First-principles data

formula  space group  system  functional  remark  formation energy E_f [eV]
Cd₃Zn₂S₄Te  Imm2  neutral V(Zn) (next to 2 S and 2 Te), 30-atom cell, from the pure elements  r2SCAN  -  2.4
Ti₆CuGa₂  P6̄2m  neutral V(Ga), 27-atom cell, from the pure elements  r2SCAN  -  3.1
ZrTa₂MoS₈  Pmm2  neutral V(Ta) (site 2 of 2), 24-atom cell, from the pure elements  MACE-MPA-0 (machine-learned potential)  doubtful: it includes the strain energy of another functional's geometry  5.2
RbAuZnS₂  Cmme  neutral V(Rb), 30-atom cell, from the pure elements  PBEsol  -  2.7
Mg₂Fe₃P  R3̄m  neutral V(Fe), 24-atom cell, from the pure elements  mBEEF  not the ground state; doubtful: it includes the strain energy of another functional's geometry  1.1
La₃P₂  R3̄m  neutral V(P), 35-atom cell, P-rich  vdW-DF2  doubtful: it includes the strain energy of another functional's geometry  3.7
Zn₆SSe₅  Pmm2  neutral Oᵢ, 24-atom cell, from the pure elements  r2SCAN+D3(BJ)  -  0.1
HfPd₉Bi₂  P4/mmm  neutral V(Pd) (site 2 of 4), 24-atom cell, from the pure elements  SevenNet-l3i5 (machine-learned potential)  -  0.7
Al₈PAs₅Sb₂  Cm  neutral V(Al) (site 4 of 8), 32-atom cell, from the pure elements  r2SCAN+D3(BJ)-ATM  doubtful  3.5
La₂Y₃ScTe₆  P1̄  neutral La(Y) (site 1 of 2), 36-atom cell, from the pure elements  HSE06  doubtful: it includes the strain energy of another functional's geometry  -0.6
Sc₃Ga  Pm3̄m  neutral Cᵢ, 32-atom cell, Sc-rich  PBEsol  -  -2.0
Nb2CSSe  -  neutral S vacancy in a sheet, 35-atom cell, from the pure elements  r2SCAN+rVV10+SOC  -  2.4
ScIn₆GaN₈  C2/m  neutral Ga(In) (site 2 of 3), 32-atom cell, from the pure elements  r2SCAN  doubtful: the cells may differ in a second way, such as a distortion that only some of them made, so their differences needn't come from the stated change  -0.1
Ga₃P₂As  C2/m  neutral V(P) (next to 1 As and 3 Ga), 36-atom cell, from the pure elements  MS0  doubtful: it includes the strain energy of another functional's geometry  2.7
Zr2AuC  P21/m  neutral Au vacancy, 32-atom cell, from the pure elements  PET-MAD-S 1.6 (machine-learned potential)  -  2.0
K₄RuN₆O₁₂  R3̄  neutral Ruᵢ, 46-atom cell, from the pure elements  MACE-MPA-0 (machine-learned potential)  -  1.9
ScGe₃  Cmcm  neutral Nᵢ, 32-atom cell, Sc-rich  PET-OMat-S (machine-learned potential)  -  0.4
YO  R3̄m  neutral V(Y) (6-fold site), 28-atom cell, Y-rich  PBEsol  -  5.4
Ca3GeN  Pm-3m  neutral Ge-on-N antisite, 35-atom cell, from the pure elements  vdW-DF3-opt2  doubtful: it includes the strain energy of another functional's geometry  3.8
Ca₃Ga₄Al₂  C2/m  neutral Al(Ca) (13-fold site), 27-atom cell, from the pure elements  LDA  doubtful: it includes the strain energy of another functional's geometry  2.0
Y₂GaSi₂  P4/mbm  neutral Hᵢ, 30-atom cell, from the pure elements  HSE06  doubtful: it includes the strain energy of another functional's geometry  0.3
Hg₂Zn₃Se₂Te₃  Cm  neutral Hg(Zn) (site 3 of 3), 30-atom cell, from the pure elements  SevenNet-0 (machine-learned potential)  -  0.8
Ni₆In₂N  P4/mmm  neutral Hᵢ, 36-atom cell, from the pure elements  HSE06  doubtful: it includes the strain energy of another functional's geometry  -0.8
NaH₃O₂  Pbca  neutral V(O) (3-fold site), 48-atom cell, from the pure elements  LDA  doubtful: it includes the strain energy of another functional's geometry  4.5